{"compound": "ZnC4N6(001) surface", "space_group": "#62", "system": "N (out of C2N) termination above 2 C (out of C2N) and N", "method": "r2SCAN+rVV10", "surface relaxation Δz of the outer N atoms (relative to the slab center, outward positive) [Å]": 0.00}
{"compound": "HfSiSe(001) surface", "space_group": "#129", "system": "Se termination above Hf", "method": "DFT-r2SCAN", "surface relaxation Δz of the outer Se atoms (relative to the slab center, outward positive) [Å]": 0.03}
{"compound": "Ca5Ni15B4", "space_group": "P63/mmc", "system": "(0001) surface, ending in half a plane of Ni over Ca, 3 Ni, 2 B, Ca, 3 Ni, CaNi2, 3 Ni, Ca, 2 B, 3 Ni, Ca, Ni, Ca, 3 Ni and 2 B", "method": "DFT-r2SCAN", "surface relaxation Δz of the outer Ni atoms (relative to the slab center, outward positive) [Å]": -0.31}
{"compound": "Sr2Pt3O8(20-25) surface", "space_group": "#166", "system": "Sr termination above 4 O", "method": "DFT-r2SCAN", "surface relaxation Δz of the outer Sr atoms (relative to the slab center, outward positive) [Å]": -0.24}
{"compound": "inverse perovskite Ba3PbO(100) surface", "space_group": "#221", "system": "a half-occupied layer of Ba2O termination above BaPb", "method": "r2SCAN+rVV10", "surface relaxation Δz of the outer Ba atoms (relative to the slab center, outward positive) [Å]": -0.22, "surface relaxation Δz of the outer O atoms (relative to the slab center, outward positive) [Å]": -0.30}
{"compound": "BaAu2P4(012) surface", "space_group": "#70", "system": "Au termination above P", "method": "DFT-r2SCAN", "surface relaxation Δz of the outer Au atoms (relative to the slab center, outward positive) [Å]": -0.25}
{"compound": "antifluorite Be2C(110) surface", "system": "Be2C termination above Be2C", "method": "DFT-r2SCAN", "surface relaxation Δz of the outer Be atoms (relative to the slab center, outward positive) [Å]": -0.06, "surface relaxation Δz of the outer C atoms (relative to the slab center, outward positive) [Å]": -0.06}
{"compound": "C14 Laves phase TaCo2(10-11) surface", "system": "a half-occupied layer of Co termination above 2 Co", "method": "DFT-r2SCAN", "surface relaxation Δz of the outer Co atoms (relative to the slab center, outward positive) [Å]": -0.38}